Computed values

Ir4Co (I4/m) by LDA => calculated bandgap energy 0.00 eV
As3BiLa6Te2 (P-1) by r2SCAN => lattice parameter a 4.478 Å, b-axis length 9.065 Å, cell length c 10.11 Å